1. CoAuCuBi3 in P-3m1, trigonal, at 6 gigapascals: DFT (r2SCAN) DOS within ~0.4 eV of EF 0.549 states/eV per atom
2. Nb7C2N5 in Immm, orthorhombic, Immm ordering, 43% unlike pairs: DFT (r2SCAN) DOS within ~0.4 eV of EF 0.415 states/eV per atom, energy relative to the Immm ordering with 48% unlike pairs 1.243 meV/atom
3. HfVSn2S8 in P3m1, trigonal, ferromagnetic order: r2SCAN+D3(BJ) DOS within ~0.4 eV of EF 0.232 states/eV per atom, degree of spin polarisation around EF 84.94 %, max. atomic spin moment ms 1.464 Bohr magnetons
4. Sc4SbS2 in Cmcm: DFT (r2SCAN) DOS within ~0.4 eV of EF 0.547 states/eV per atom